Calculated properties

orthorhombic calcium yttrium antimonide (CaY4Sb5) (Immm, no. 71) / r2SCAN+rVV10 / worst-axis ρ_0λ 63.2 ×10⁻¹⁶ Ω m²
Ca2TiPt7P3 (I-4m2) / r2SCAN / worst-axis ρ_0λ 63.4 ×10⁻¹⁶ Ω m²
CaCu5 (R32) / r2SCAN / worst-axis ρ_0λ 18.6 ×10⁻¹⁶ Ω m²
La2Pd4Sn3Sb (P-4m2) / r2SCAN / worst-axis ρ_0λ 26.5 ×10⁻¹⁶ Ω m²